First-principles data

compound & symmetry & case & theory & result \\
\hline
CuCaP & P6$_3$/mmc & (11-20)-oriented surface, 4.0 Å film & GGA-PBE & mean nearest-neighbour distance 2.436 angstrom; vertical distance between the film's topmost and bottommost nuclei 1.859 angstrom; minimum interatomic distance 2.240 angstrom \\
WNb & Cmmm & (010)-oriented surface, 4.5 Å film & DFT-LDA & mean nearest-neighbour distance 2.649 angstrom; vertical distance between the film's topmost and bottommost nuclei 2.262 angstrom; minimum interatomic distance 2.532 angstrom \\
Sn$_3$Rb & P6$_3$/mmc & (0001)-oriented surface, 8.1 Å film & GGA-PBEsol & mean nearest-neighbour distance 3.122 angstrom; vertical distance between the film's topmost and bottommost nuclei 6.325 angstrom; minimum interatomic distance 2.942 angstrom \\
CrB-type CaSi & Cmcm & (001)-oriented surface, 7.7 Å film & GGA-PBEsol & mean nearest-neighbour distance 2.728 angstrom; vertical distance between the film's topmost and bottommost nuclei 6.207 angstrom; minimum interatomic distance 2.363 angstrom \\
SrAs$_2$O$_6$ & P-31m & (11-20)-oriented surface, 4.9 Å film & GGA-PBEsol & mean nearest-neighbour distance 1.823 angstrom; vertical distance between the film's topmost and bottommost nuclei 4.166 angstrom; minimum interatomic distance 1.679 angstrom \\
WP & - & (100) slab, about 9 Å thick, with C for the outermost P & GGA-PBE & mean nearest-neighbour distance 2.310 angstrom; vertical distance between the top and bottom atoms 6.448 angstrom; d$_{NN}$ between a substituted site and the rest of the film 2.208 angstrom \\
AlGa$_3$PAs$_3$ & Cm & (010)-oriented surface, 9.9 Å film & r²SCAN & mean nearest-neighbour distance 2.390 angstrom; vertical distance between the film's topmost and bottommost nuclei 8.485 angstrom; minimum interatomic distance 2.320 angstrom \\
AuNiSb2 & P-3m1 & (11-20) surface, 4.2 Å film & GGA-PBE & mean nearest-neighbour distance 2.543 angstrom; vertical distance between the film's topmost and bottommost nuclei 2.565 angstrom; minimum interatomic distance 2.485 angstrom \\
Zn$_2$BeS$_3$ & P3m1 & (11-20)-oriented surface, 5.5 Å film & r²SCAN & mean nearest-neighbour distance 2.161 angstrom; vertical distance between the film's topmost and bottommost nuclei 4.088 angstrom; minimum interatomic distance 2.016 angstrom \\
InSb & Pmmn & (010)-oriented surface, 9.0 Å film & GGA-PBE & mean nearest-neighbour distance 3.029 angstrom; vertical distance between the film's topmost and bottommost nuclei 6.039 angstrom; minimum interatomic distance 2.991 angstrom \\
Zn$_2$CdMgS$_4$ & P3m1 & (11-20)-oriented surface, 5.9 Å film & GGA-PBEsol & mean nearest-neighbour distance 2.313 angstrom; vertical distance between the film's topmost and bottommost nuclei 4.378 angstrom; minimum interatomic distance 2.239 angstrom \\
Ag$_2$Li & - & (001) slab, about 14 Å thick ({0001} on the underlying hexagonal axes), with Au for the outermost Ag & GGA-PBEsol & mean nearest-neighbour distance 2.774 angstrom; vertical distance between the top and bottom atoms 11.96 angstrom; d$_{NN}$ between a substituted site and the rest of the film 2.807 angstrom \\
WTaGeSi$_3$ & Amm2 & (010)-oriented surface, 6.9 Å film & GGA-PBEsol & mean nearest-neighbour distance 2.574 angstrom; vertical distance between the film's topmost and bottommost nuclei 4.900 angstrom; minimum interatomic distance 2.516 angstrom \\
LiBaTeF & P4/nmm & (100)-oriented surface, 6.7 Å film & GGA-PBEsol & mean nearest-neighbour distance 2.590 angstrom; vertical distance between the film's topmost and bottommost nuclei 4.532 angstrom; minimum interatomic distance 2.469 angstrom \\
TiPtSi2 & Pmc21 & (010) surface, 13.3 Å film & GGA-PBE & mean nearest-neighbour distance 2.494 angstrom; vertical distance between the film's topmost and bottommost nuclei 11.84 angstrom; minimum interatomic distance 2.404 angstrom \\
MoSeTe & P-3m1 & two-dimensional (2D) nanosheet, 2 layers & rev-vdW-DF2 & mean nearest-neighbour distance 2.609 angstrom; vertical distance between the top and bottom atoms 10.45 angstrom; mean interlayer d-spacing 7.032 angstrom \\
Bi$_3$Ba$_2$ & Immm & (010)-oriented surface, 3.9 Å film & GGA-PBEsol & mean nearest-neighbour distance 3.278 angstrom; vertical distance between the film's topmost and bottommost nuclei 2.869 angstrom; minimum interatomic distance 2.869 angstrom \\
AlZnMn$_2$ & P4/mmm & (110)-oriented surface, 7.7 Å film & GGA-PBEsol & mean nearest-neighbour distance 2.559 angstrom; vertical distance between the film's topmost and bottommost nuclei 5.903 angstrom; minimum interatomic distance 2.537 angstrom \\
eta-Ni$_3$Ti & - & (0001)-oriented surface, 10.3 Å film & GGA-PBEsol & mean nearest-neighbour distance 2.450 angstrom; vertical distance between the film's topmost and bottommost nuclei 8.146 angstrom; minimum interatomic distance 2.425 angstrom \\
rock-salt BaSe & Fm-3m & (110) surface, 14.1 Å film & GGA-PBE & mean nearest-neighbour distance 3.222 angstrom; vertical distance between the film's topmost and bottommost nuclei 11.64 angstrom; minimum interatomic distance 3.177 angstrom \\
zinc blende AlAs & F-43m & (110)-oriented surface, 6.1 Å film & GGA-PBE & mean nearest-neighbour distance 2.468 angstrom; vertical distance between the film's topmost and bottommost nuclei 4.506 angstrom; minimum interatomic distance 2.453 angstrom \\
Si$_3$C$_2$Ge & C2 & (100)-oriented surface, 5.0 Å film & GGA-PBEsol & mean nearest-neighbour distance 1.949 angstrom; vertical distance between the film's topmost and bottommost nuclei 4.769 angstrom; minimum interatomic distance 1.667 angstrom \\
ZnMgTe$_2$ & R3m & (11-20)-oriented surface, 6.6 Å film & GGA-PBEsol & mean nearest-neighbour distance 2.635 angstrom; vertical distance between the film's topmost and bottommost nuclei 4.908 angstrom; minimum interatomic distance 2.572 angstrom \\
In$_2$PAs & R-3m & (11-20)-oriented surface, 5.9 Å film & r²SCAN & mean nearest-neighbour distance 2.721 angstrom; vertical distance between the film's topmost and bottommost nuclei 3.902 angstrom; minimum interatomic distance 2.688 angstrom \\
Ag$_3$Pt & Pm-3m & (111)-oriented surface, 9.3 Å film & GGA-PBEsol & mean nearest-neighbour distance 2.797 angstrom; vertical distance between the film's topmost and bottommost nuclei 6.997 angstrom; minimum interatomic distance 2.769 angstrom \\
ZnMgO$_2$ & C2/m & (010)-oriented surface, 6.0 Å film & r²SCAN & mean nearest-neighbour distance 1.987 angstrom; vertical distance between the film's topmost and bottommost nuclei 4.691 angstrom; minimum interatomic distance 1.959 angstrom \\
Ni$_2$LaSi & R-3m & (11-20)-oriented surface, 6.0 Å film & GGA-PBEsol & mean nearest-neighbour distance 2.425 angstrom; vertical distance between the film's topmost and bottommost nuclei 4.187 angstrom; minimum interatomic distance 2.268 angstrom \\
In$_3$PAs$_2$ & P3m1 & (11-20)-oriented surface, 8.6 Å film & GGA-PBE & mean nearest-neighbour distance 2.604 angstrom; vertical distance between the film's topmost and bottommost nuclei 7.149 angstrom; minimum interatomic distance 2.543 angstrom \\
NbTiO$_4$ & I-4m2 & (100)-oriented surface, 5.9 Å film & GGA-PBE & mean nearest-neighbour distance 1.910 angstrom; vertical distance between the film's topmost and bottommost nuclei 4.770 angstrom; minimum interatomic distance 1.806 angstrom \\
FeB-type MnB & - & (001)-oriented surface, 6.2 Å film & GGA-PBE & mean nearest-neighbour distance 1.927 angstrom; vertical distance between the film's topmost and bottommost nuclei 4.976 angstrom; minimum interatomic distance 1.705 angstrom \\
rutile-type SiO$_2$ & - & (001)-oriented surface, 6.7 Å film & GGA-PBEsol & mean nearest-neighbour distance 1.706 angstrom; vertical distance between the film's topmost and bottommost nuclei 5.604 angstrom; minimum interatomic distance 1.660 angstrom \\
InSc$_2$N$_3$ & I4/mmm & (110)-oriented surface, 6.9 Å film & GGA-PBE & mean nearest-neighbour distance 2.216 angstrom; vertical distance between the film's topmost and bottommost nuclei 4.679 angstrom; minimum interatomic distance 2.179 angstrom \\